We ran r2SCAN meta-GGA on interfacial La at coincident Mo(001)/TiN(001) (areal solute density 1/0.79 nm⁻², commensurate 8:9 surface cells, θ = 45°, ε(TiN) = -0.7%, -0.7%) (remark: not checked against measurements; an idealized interface, with no sites tried inside the TiN) and found that its fracture-surface segregation energy of a solute in Mo, from a bulk substitutional site to the Mo fracture surface, negative if bound is -5.57 eV.